At the TASK level, interstitial H near the Ge(110)/GeO2 interface (2.4 Å into the Ge from interface 2, bonded to 2 Ge at charge +1, bonded to 1 Ge at charge -1) (remark: one site in one model; the same calculation in HSE06 missed its lab check) shows an energy of the +1/-1 charge transition level above the valence-band maximum of germanium of 0.33 eV. At the HSE06 ΔSCF on r2SCAN+rVV10 geometries level, an O atom (bonded to N of the surface) of reacted O3 (split into H2NO (with NH2 from the slab, with no bond to the surface) and O2 (on Ga)) on GaN(10-10) with one NH2 on each surface Ga atom and one H on each surface N atom (coverage 1.01 per nm²) (remark: its lab check passed, but had no case like this; other products may be lower; less sure, as electrons probably drifted into a level that the hole pulls down) shows an EB(O 1s) (adsorbate-free surface E_vac = 0, calibrated to one experimental line) of 537.23 eV. At the rev-vdW-DF2 level, Al(C2H5)(acac) adsorbed on Al/Cu-terminated η2-CuAl(001) (axes b < c < a) (acac: acetylacetonate) shows a longest aluminum-oxygen bond length in the adsorbate of 1.88 Å and a longest carbon-oxygen bond length in the adsorbate of 1.50 Å. At the transition-state theory on r2SCAN+rVV10 level, a single Co adatom on Al(111) with Ag in a quarter of its top layer (remark: not checked against measurements; a lower site may have been missed; the adatom is metastable, as it's lower once it enters or rearranges the surface; functionals disagree on its spin; the added element's arrangement is assumed) shows an adatom hop rate per path along the easy diffusion direction at 25 °C of 3e+06 s⁻¹, an adatom hop rate per path along the easy diffusion direction at 100 °C of 4.9e+07 s⁻¹, an adatom hop rate per path along the easy diffusion direction at 250 °C of 1.2e+09 s⁻¹ and an adatom hop rate per path along the easy diffusion direction at 400 °C of 7.1e+09 s⁻¹.